DFT results

At the GGA-PBEsol level, a Ti$_4$NbN$_5$(001) slab (Immm, #71) (15.0 Å thick) shows a mean nearest-neighbor separation of 2.052 Å, a separation of the film's two opposite outermost atomic planes of 13.47 Å and a shortest nearest-neighbor distance of 1.943 Å.

According to GGA-PBEsol, a L12 Fe$_3$Ni(111) slab (6.0 Å thick) has a mean nearest-neighbor separation of 2.466 Å, a separation of the film's two opposite outermost atomic planes of 4.201 Å and a shortest nearest-neighbor distance of 2.457 Å.

According to GGA-PBEsol, a LaRu$_2$As$_2$(100) slab (I4/mmm, #139) (6.3 Å thick) has a mean nearest-neighbor separation of 2.530 Å, a separation of the film's two opposite outermost atomic planes of 4.399 Å and a shortest nearest-neighbor distance of 2.329 Å.

At the DFT-LDA level, the (100) surface of SrAg2Sn2 (I4/mmm) (9.2 Å film) shows a mean nearest-neighbor separation of 2.826 Å, a separation of the film's two opposite outermost atomic planes of 7.717 Å and a shortest nearest-neighbor distance of 2.687 Å.

At the GGA-PBE level, a NiFe(001) slab (Cccm, #66) (3.7 Å thick) shows a mean nearest-neighbor separation of 2.363 Å, a separation of the film's two opposite outermost atomic planes of 2.359 Å and a shortest nearest-neighbor distance of 2.308 Å.

At the GGA-PBEsol level, an ordered GaP$_{0.8}$As$_{0.2}$(11$\bar{2}$0) slab (R3m, #160) (7.8 Å thick) shows a mean nearest-neighbor separation of 2.343 Å, a separation of the film's two opposite outermost atomic planes of 6.614 Å and a shortest nearest-neighbor distance of 2.319 Å.

According to GGA-PBEsol, a Cd$_3$ZnSSe$_3$(010) slab (Cm, #8) (4.2 Å thick) has a mean nearest-neighbor separation of 2.411 Å, a separation of the film's two opposite outermost atomic planes of 3.202 Å and a shortest nearest-neighbor distance of 2.239 Å.

According to GGA-PBEsol, the (001) surface of NbV2Si6 (C222) (6.4 Å film) has a mean nearest-neighbor separation of 2.502 Å, a separation of the film's two opposite outermost atomic planes of 4.449 Å and a shortest nearest-neighbor distance of 2.425 Å.